DFT results

tetragonal La₂CuAl [P4/mmm]; PET-OMAD-S (machine-learned potential) (remark: doubtful: it relaxed to a cell whose proportions differ from the given one's by over 8%); lowest zone-center optical phonon frequency (negative if imaginary) 74.35 cm-1
Pb8S2Se5Te [Pm]; HSE06@PBE; theoretical minimum direct energy gap 0.569 eV
monoclinic HfGe₂SiO₈ [C2/m]; SevenNet-0+D3(BJ) (machine-learned potential); lowest zone-center optical phonon frequency (negative if imaginary) 96.64 cm-1
monoclinic Sn₂Ge₃Si₃ [Cm], +1% uniaxial strain along [100], other dimensions held; DFT (PBE); theoretical VBM–CBM gap 0.0 eV